1. Cu<sub>4</sub>ZnAl (C2/m): r2SCAN meta-GGA (remark: doubtful: it relaxed to a cell whose proportions differ from the given one's by over 8%) ΔE<sub>f</sub> -0.15 eV/atom